Q: What does PBE+D3(BJ) give for CuInI₄ (copper indium iodide) (R3̄m) (+1.5% biaxial strain in the (0001) plane)?
A: The density of states N(E) averaged over approximately EF ± 0.4 eV is 0.798 states/eV per atom, the E_strained − E_unstrained is 2.320 meV per atom and the avg. in-plane stress (+ = tension) is 0.699 GPa.

Q: What does r2SCAN+rVV10 give for W2GeSi3 (Pm) (+3% uniaxial strain along [001])?
A: The density of states N(E) averaged over approximately EF ± 0.4 eV is 0.130 states/eV per atom.

Q: What does r²SCAN give for Zr4GeP7 (Pm)?
A: The density of states N(E) averaged over approximately EF ± 0.4 eV is 0.171 states/eV per atom.

Q: What does PBEsol give for HfTa2Nb2N5 (I4/mmm) (I4mm order with 0% unlike pairs)?
A: The density of states N(E) averaged over approximately EF ± 0.4 eV is 0.356 states/eV per atom.

Task: estimate the PBEsol result for TaVO₄ (tantalum vanadium oxide) (P4̄2₁m).
Answer: density of states N(E) averaged over approximately EF ± 0.4 eV 0.340 states/eV per atom, spin polarization around the Fermi energy 92.81 % and max. atomic spin moment ms 1.726 μB

Q: What does PBE give for Ti7NbC4 (R3m) (+2.4% biaxial strain in the (10-10) plane)?
A: The density of states N(E) averaged over approximately EF ± 0.4 eV is 0.580 states/eV per atom, the E_strained − E_unstrained is 11.34 meV per atom and the avg. in-plane stress (+ = tension) is 5.941 GPa.

Q: What does PBE give for the Fe-Co-Ni compound Fe₁₄CoNi (Cmmm) (+2% biaxial strain in the (001) plane, other dimensions held)?
A: The density of states N(E) averaged over approximately EF ± 0.4 eV is 0.787 states/eV per atom, the spin polarization around the Fermi energy is -9.68 % and the max. atomic spin moment ms is 2.606 μB.

Q: What does LAK give for B₂NP (P3m1)?
A: The density of states N(E) averaged over approximately EF ± 0.4 eV is 0.218 states/eV per atom.

Q: What does rev-vdW-DF2 give for Al₂B₄N₃As₃ (P3m1)?
A: The density of states N(E) averaged over approximately EF ± 0.4 eV is 0.285 states/eV per atom.

Q: What does PBEsol give for the Mn-Fe-Ni compound MnFeNi₂ (Imm2)?
A: The density of states N(E) averaged over approximately EF ± 0.4 eV is 1.369 states/eV per atom and the max. atomic spin moment ms is 2.273 μB.

Task: estimate the r²SCAN result for RbFe2S3 (Cmcm) (+1.6% uniaxial strain along [100]).
Answer: density of states N(E) averaged over approximately EF ± 0.4 eV 0.570 states/eV per atom, spin polarization around the Fermi energy 44.55 % and max. atomic spin moment ms 2.276 μB

Task: estimate the PBEsol result for Eu3In2O5F2 (I4/mmm) (remark: doubtful).
Answer: density of states N(E) averaged over approximately EF ± 0.4 eV 0.366 states/eV per atom and spin polarization around the Fermi energy 87.22 %

Q: What does rSCAN give for HfCrSb2 (P-3m1)?
A: The density of states N(E) averaged over approximately EF ± 0.4 eV is 0.487 states/eV per atom and the max. atomic spin moment ms is 3.278 μB.

Q: What does LDA give for Al₅GaN₃As₃ (P3m1)?
A: The density of states N(E) averaged over approximately EF ± 0.4 eV is 0.115 states/eV per atom.

Task: estimate the PBEsol result for ordered Ta₀.₅Nb₀.₅C (P6̄) (+2.4% biaxial strain in the (0001) plane, other dimensions held).
Answer: density of states N(E) averaged over approximately EF ± 0.4 eV 0.558 states/eV per atom, E_strained − E_unstrained 22.91 meV per atom and avg. in-plane stress (+ = tension) 12.16 GPa

Task: estimate the vdW-DF-cx result for ordered W₀.₇₅Mo₀.₂₅Si₂ (P2/m) (-3.6% biaxial strain in the (010) plane).
Answer: density of states N(E) averaged over approximately EF ± 0.4 eV 0.092 states/eV per atom